First-principles data

Within HSE06, aluminum at the magnesium position in orthorhombic Mg₃WN₄ (Pmn2₁, No. 31) (4b site (0.25, 0.33, 0.5)) (remark: further charges may be stable) is found to have a transition level above valence band (+1/0) of 4.13 eV, a transition level below conduction band (+1/0) of 0.69 eV, a transition level above valence band (0/-1) of 4.78 eV and a transition level below conduction band (0/-1) of 0.04 eV.
Within r2SCAN with HSE06 band edges, a magnesium interstitial in monoclinic Bi₂MgO₄ (C2/m, No. 12) (remark: further charges may be stable) is found to have a transition level above valence band (+2/+1) of 2.70 eV, a transition level below conduction band (+2/+1) of 0.53 eV, a transition level above valence band (+1/0) of 3.09 eV and a transition level below conduction band (+1/0) of 0.14 eV.
Within HSE06, Ag on Mg's site in AgMg2InS4 (I-42m) is found to have a transition level above valence band (+1/0) of 0.00 eV, a transition level below conduction band (+1/0) of 2.81 eV, a transition level above valence band (0/-1) of 0.83 eV and a transition level below conduction band (0/-1) of 1.99 eV.
Si on Zn's site next to Sn on Zn's site in wurtzite ZnO (P63mc) was studied in HSE06 (remark: Si_Zn–Sn_Zn(+4) may not be converged), where its transition level above valence band (+4/+2) equals 1.48 eV and its transition level below conduction band (+4/+2) equals 1.05 eV.
Within r2SCAN with HSE06 band edges, interstitial Sn in Sn(SO3)2 (P21/c) (remark: further charges may be stable) is found to have a transition level above valence band (+4/+3) of 0.21 eV, a transition level below conduction band (+4/+3) of 4.17 eV, a transition level above valence band (+3/+2) of 0.36 eV, a transition level below conduction band (+3/+2) of 4.01 eV, a transition level above valence band (+2/0) of 2.12 eV and a transition level below conduction band (+2/0) of 2.26 eV.
Within HSE06, oxygen at the arsenic position adjacent to oxygen at the arsenic position in cubic AlAs (remark: the host may rearrange around O_As–O_As(0); the host may rearrange around O_As–O_As(-2)) is found to have a transition level above valence band (0/-2) of 2.06 eV and a transition level below conduction band (0/-2) of 0.03 eV.
Within HSE06, fluorine at the oxygen position in trigonal MgGeTeO₆ (P3̄1c, No. 163) is found to have a transition level above valence band (+1/0) of 3.69 eV, a transition level below conduction band (+1/0) of 1.04 eV, a transition level above valence band (0/-1) of 3.77 eV and a transition level below conduction band (0/-1) of 0.96 eV.
Within HSE06, N on O's site in TiSn9O20 (C2/m) (site 4i at 0.06 0 0.25) (remark: further charges may be stable) is found to have a transition level above valence band (0/-1) of 2.08 eV and a transition level below conduction band (0/-1) of 1.19 eV.
Nitrogen at the sulfur position in orthorhombic GeS (Pnma, No. 62) was studied in HSE06, where its transition level above valence band (0/-1) equals 0.27 eV and its transition level below conduction band (0/-1) equals 1.42 eV.
Within r2SCAN, carbon at the oxygen position adjacent to zirconium at the silicon position in quartz (SiO₂) (P3₂21, No. 154) (remark: C_O–Zr_Si(-1) has rearranged away from the named sites) is found to have a transition level above valence band (0/-1) of 3.22 eV.
Within r2SCAN with HSE06 band edges, O vacancy in ZrO2 (Pca21) (site 4a at 0.13 0.43 0.36) (remark: further charges may be stable) is found to have a transition level above valence band (-1/-2) of 4.91 eV and a transition level below conduction band (-1/-2) of 0.59 eV.
Within DD-RSH-CAM, magnesium at the erbium position in tetragonal Er₂Ge₂O₇ (remark: 4f levels left out) is found to have a transition level above valence band (+1/0) of 2.22 eV, a transition level below conduction band (+1/0) of 5.33 eV, a transition level above valence band (0/-1) of 2.68 eV and a transition level below conduction band (0/-1) of 4.87 eV.
Within HSE06, Dy on Hf's site in HfOS (P213) (remark: further charges may be stable; 4f levels left out) is found to have a transition level above valence band (0/-1) of 0.10 eV and a transition level below conduction band (0/-1) of 3.91 eV.
Europium at the yttrium position in tetragonal Y₂Mo₃O₁₂ (P4̄2₁m, No. 113) was studied in r2SCAN with HSE06 band edges, where its transition level above valence band (0/-1) equals 3.63 eV and its transition level below conduction band (0/-1) equals 1.39 eV.
Sodium in an interstitial position in cubic C (Fd3̄m, No. 227) was studied in r2SCAN with HSE06 band edges (remark: further charges may be stable), where its transition level above valence band (+1/0) equals 3.81 eV and its transition level below conduction band (+1/0) equals 1.50 eV.
A vacant potassium site in monoclinic K₃BAs₂ (C2/c, No. 15) (Wyck. 4e, frac. coords [0, 0.15, 0.25]) was studied in r2SCAN+rVV10 with HSE06 band edges (remark: further charges may be stable), where its transition level above valence band (0/-1) equals 0.07 eV and its transition level below conduction band (0/-1) equals 2.03 eV.
A vacant oxygen site in triclinic Li₄WO₅ (P1̄, No. 2) (lattice site 2i, frac. coords [0.28, 0.01, 0.25]) was studied in DD-RSH-CAM (remark: further charges may be stable), where its transition level above valence band (+2/+1) equals 4.82 eV, its transition level below conduction band (+2/+1) equals 1.81 eV, its transition level above valence band (+1/0) equals 5.41 eV and its transition level below conduction band (+1/0) equals 1.23 eV.
Carbon at the oxygen position in orthorhombic BaSi₆ON₈ (Imm2, No. 44) was studied in r2SCAN with HSE06 band edges, where its transition level above valence band (-1/-2) equals 3.59 eV and its transition level below conduction band (-1/-2) equals 2.04 eV.
Fluorine at the sulfur position in orthorhombic ordered ZnTe₀.₈S₀.₂ (Imm2, No. 44) was studied in r2SCAN+rVV10 with HSE06 band edges, where its transition level above valence band (+1/-1) equals 1.06 eV and its transition level below conduction band (+1/-1) equals 0.90 eV.
Within HSE06, zinc at the tin position adjacent to a vacant oxygen site in rutile SnO₂ (P4₂/mnm, No. 136) is found to have a transition level above valence band (+1/0) of 0.68 eV and a transition level below conduction band (+1/0) of 2.16 eV.
Within r2SCAN with HSE06 band edges, F on O's site in scheelite-type LuVO4 (I41/a) is found to have a transition level above valence band (+1/0) of 2.78 eV and a transition level below conduction band (+1/0) of 1.39 eV.
Yttrium at the barium position in tetragonal BaLa₂ZnS₅ (I4/mcm, No. 140) was studied in HSE06, where its transition level above valence band (+1/0) equals 2.32 eV and its transition level below conduction band (+1/0) equals 0.02 eV.
A barium interstitial in orthorhombic BaHgSe₂ (Pmc2₁, No. 26) was studied in r2SCAN+rVV10 with HSE06 band edges (remark: further charges may be stable), where its transition level above valence band (+2/0) equals 0.92 eV and its transition level below conduction band (+2/0) equals 0.65 eV.
Within DD-RSH-CAM, fluorine at the oxygen position in monoclinic HfO₂ (Wyck. 4e, frac. coords [0.43, 0.17, 0.66]) is found to have a transition level above valence band (+1/0) of 6.20 eV, a transition level below conduction band (+1/0) of 0.66 eV, a transition level above valence band (0/-1) of 6.34 eV and a transition level below conduction band (0/-1) of 0.53 eV.